Computed values

zircon-type LuVO4 (space group I41/amd)
functional: DFT (LDA)
formation energy from the elements: -3.31 eV/atom

ceria (CeO2) (space group Fm-3m), -1% biaxial strain in the (001) plane
functional: DFT-r2SCAN
wavenumber of the lowest-lying optical phonon at the Brillouin zone centre (negative if imaginary): 281.8 cm⁻¹

SnCdSe2 (space group R-3m)
functional: PET-OMAD-S (machine-learned potential)
V/N: 24.3 Å3/atom

beta-elemental tin (space group I41/amd), pressure: 2 GPa
functional: DFT-PBEsol
ΔV/V: -3.219 %